formula, symmetry, theory, ΔH_f [eV/atom]
ordered Cs0.5Rb0.5CdAs, #164, HSE06 hybrid DFT, -0.47